monoclinic HfO2 (P21/c), Be on Hf's site, net spin 1 μB at charge -1 and 0 μB at charge -2 by r2SCAN (remark: it has rearranged away from the named sites; one charge is never the lowest (negative U)) => ΔQ (-1/-2) 2.85 amu^½ Å, maximum atomic displacement between charge states -1 and -2 0.14 angstrom